Simulation summary

fluorinated monoclinic HfO$_{2}$(001) surface with 7.6 bridging F atoms per nm², surface Hf atom (bonded to 4 O and 2 F, and to Cl of the adsorbate; 1.0 Å below the adsorbate-free surface's top heavy atom) beside intact adsorbed SiMe3Cl, areal coverage of 0.95 per square nanometer by PBEsol ΔSCF on r2SCAN+rVV10 geometries (remark: its lab check passed, but had no case like this; one of several forms of this termination; the surface is metastable, as it has a lower form; at best metastable, as a reacted form is lower; less sure for a transition metal in a compound) => core-level Hf 4f7/2 binding-energy shift (relative to the substrate's own line) 0.11 eV